DFT results

According to r2SCAN+rVV10, molybdic anhydride (space group Ama2, No. 40) has a density of 4.83 g/cm³, an energy above competing phases of 30 meV/atom and a cohesive energy of 5.70 eV/atom. Experiment gives MoO3 (orthorhombic, Pnma) a density of 4.69 g/cm³ and a cohesive energy of 2136 kJ/mol (atomization energy at 0 K). At the DFT (r2SCAN) level, Mo2As3 (space group C2/m, No. 12) shows a density of 7.93 g/cm³, an energy above competing phases of -18 meV/atom, a cohesive energy of 4.27 eV/atom and a states at Fermi level of 0.36 per eV per atom. At the vdW-DF-cx level, TlAcOF2 (space group P4/nmm, No. 129) shows a density of 8.28 g/cm³ and an energy above competing phases of 52 meV/atom. At the r2SCAN+D4 level, TeOBr2 (space group P2_1/m, No. 11) shows a density of 4.84 g/cm³. At the DFT (PBE) level, Cs7Li2(PO4)2 (space group P-1, No. 2) shows a density of 2.71 g/cm³, a cohesive energy of 3.97 eV/atom and a states at Fermi level of 0.23 per eV per atom. At the r2SCAN+U level, NiMn3O8 (space group P4_332, No. 212) shows a density of 4.55 g/cm³ and an energy above competing phases of 120 meV/atom. According to DFT (r2SCAN), magnesium germanium diarsenide (space group I-42d, No. 122) has a density of 4.15 g/cm³, an energy above competing phases of 8 meV/atom and a cohesive energy of 3.19 eV/atom. At the r2SCAN+rVV10 level, Ba5Pt3Sb (space group P3m1) shows a density of 7.20 g/cm³, an energy above competing phases of 130 meV/atom, a cohesive energy of 4.41 eV/atom and a states at Fermi level of 0.69 per eV per atom. At the DFT (r2SCAN) level, Y2ScO3Br3 (space group C2/m) shows a density of 4.60 g/cm³ and a cohesive energy of 5.91 eV/atom. At the DFT (r2SCAN) level, ZnAl (space group P4/nmm, No. 129) (spin polarisation off) shows a density of 5.06 g/cm³, a cohesive energy of 2.51 eV/atom and a states at Fermi level of 0.274 per eV per atom. At the r2SCAN+rVV10 level, chalcopyrite CGSe shows a density of 5.62 g/cm³, an energy above competing phases of -41 meV/atom and a cohesive energy of 3.70 eV/atom. In experiments on it, the density is 5.56 g/cm³ (chalcopyrite) and the cohesive energy is 3.456 eV per atom (heat of atomization). At the r2SCAN+rVV10 level, hexagonal barium dibromide (space group P-62m, No. 189) shows a density of 4.92 g/cm³, an energy above competing phases of -832 meV/atom and a cohesive energy of 4.28 eV/atom. When BaBr2 (Pnma) is measured, the density is 4.78 g/cm³ (printed as specific gravity) and the cohesive energy is 4.04 eV per atom (heats of formation).